First-principles data

1. Tl3CuMn2S4 (space group Cm): DFT (r2SCAN) largest altermagnetic splitting 0.30 eV, mean altermagnetic splitting 0.053 eV, lead of the best altermagnetic order over the best other 0.8 meV per magnetic atom
2. Sr4Cu3ScO8 (space group P4/mnc, no. 128): DFT (r2SCAN) largest altermagnetic splitting 0.28 eV, mean altermagnetic splitting 0.066 eV, lead of the best altermagnetic order over the best other -1.1 meV per magnetic atom
3. BaMnO2 (space group I-42d, no. 122): r²SCAN+U largest altermagnetic splitting 0.06 eV, lead of the best altermagnetic order over the best other 11.0 meV per magnetic atom
4. KOsWO6 (space group Imma): r²SCAN+rVV10 largest altermagnetic splitting 0.26 eV, mean altermagnetic splitting 0.030 eV, lead of the best altermagnetic order over the best other 4.9 meV per magnetic atom
5. KMnF3 (space group I4/mcm, no. 140): r²SCAN+rVV10 largest altermagnetic splitting 0.00 eV, mean altermagnetic splitting 0.001 eV, lead of the best altermagnetic order over the best other 15.6 meV per magnetic atom
6. Mn2TaAs2F3 (space group Cm, no. 8): r²SCAN+rVV10 largest altermagnetic splitting 0.20 eV, mean altermagnetic splitting 0.052 eV, lead of the best altermagnetic order over the best other 3.9 meV per magnetic atom
7. Ni2FeOF5 (space group Pmn21): r²SCAN+U largest altermagnetic splitting 0.03 eV, mean altermagnetic splitting 0.002 eV, lead of the best altermagnetic order over the best other 3.0 meV per magnetic atom
8. SmMoO3 (space group Pnma): r²SCAN+U largest altermagnetic splitting 0.17 eV, mean altermagnetic splitting 0.018 eV, lead of the best altermagnetic order over the best other 6.5 meV per magnetic atom
9. Mn2(CO3)F2 (space group C2, no. 5): DFT (r2SCAN) largest altermagnetic splitting 0.18 eV, mean altermagnetic splitting 0.035 eV, lead of the best altermagnetic order over the best other 4.7 meV per magnetic atom
10. NiTeO4 (space group I4_1md, no. 109): r²SCAN+U largest altermagnetic splitting 0.56 eV, mean altermagnetic splitting 0.114 eV
11. ordered MnTe0.75S0.25 (space group Cmcm, no. 63): r²SCAN+rVV10 largest altermagnetic splitting 0.33 eV, mean altermagnetic splitting 0.071 eV, lead of the best altermagnetic order over the best other 18.2 meV per magnetic atom
12. NiMn(AsO4)F (space group C2/c, no. 15): r²SCAN+U largest altermagnetic splitting 0.20 eV, mean altermagnetic splitting 0.079 eV, lead of the best altermagnetic order over the best other 3.3 meV per magnetic atom
13. Co2O(PO4) (space group C2/c, no. 15): r²SCAN+U largest altermagnetic splitting 0.47 eV, mean altermagnetic splitting 0.082 eV, lead of the best altermagnetic order over the best other 32.9 meV per magnetic atom
14. Mn2SnSeS3 (space group Amm2, no. 38): DFT (r2SCAN) largest altermagnetic splitting 0.30 eV, mean altermagnetic splitting 0.070 eV, lead of the best altermagnetic order over the best other 1.7 meV per magnetic atom
15. Na2FeCl4 (space group Pbam, no. 55): r²SCAN+U largest altermagnetic splitting 0.06 eV, mean altermagnetic splitting 0.006 eV, lead of the best altermagnetic order over the best other 0.2 meV per magnetic atom
16. MnGeP2 (space group I-42d): r²SCAN+rVV10 largest altermagnetic splitting 0.34 eV, mean altermagnetic splitting 0.044 eV, lead of the best altermagnetic order over the best other 83.4 meV per magnetic atom
17. SrCoO2 (space group I-42d): r²SCAN+U+rVV10 largest altermagnetic splitting 0.08 eV, lead of the best altermagnetic order over the best other 2.2 meV per magnetic atom
18. RbFeO2 (space group Ima2): r²SCAN+U largest altermagnetic splitting 0.25 eV, mean altermagnetic splitting 0.043 eV, lead of the best altermagnetic order over the best other 81.9 meV per magnetic atom
19. MnNb2S4 (space group Pc, no. 7): r²SCAN+rVV10 largest altermagnetic splitting 0.08 eV, mean altermagnetic splitting 0.018 eV, lead of the best altermagnetic order over the best other 1.6 meV per magnetic atom
20. Ni2O(SO4) (space group I4_1/amd, no. 141): r²SCAN+U largest altermagnetic splitting 0.54 eV, mean altermagnetic splitting 0.116 eV, lead of the best altermagnetic order over the best other 0.6 meV per magnetic atom
21. V3O4 (space group I4_1md, no. 109): r²SCAN+U largest altermagnetic splitting 0.15 eV, mean altermagnetic splitting 0.033 eV, lead of the best altermagnetic order over the best other 2.5 meV per magnetic atom
22. orthorhombic perovskite LaCrO3: r²SCAN+U largest altermagnetic splitting 0.11 eV, mean altermagnetic splitting 0.017 eV, lead of the best altermagnetic order over the best other 9.0 meV per magnetic atom
23. FeMoO4 (space group I4_1md, no. 109): r²SCAN+U largest altermagnetic splitting 0.69 eV, mean altermagnetic splitting 0.123 eV, lead of the best altermagnetic order over the best other 5.5 meV per magnetic atom
24. FeOF (space group Pmn2_1, no. 31): r²SCAN+U largest altermagnetic splitting 0.62 eV, mean altermagnetic splitting 0.067 eV, lead of the best altermagnetic order over the best other 18.1 meV per magnetic atom